Simulation summary

ε-tantalum mononitride (P-62m, no. 189) | DFT (PBEsol) | calculated band-gap energy: 0.00 eV; vs measured: band gap = 0 eV (ε, hexagonal, a metal, no gap)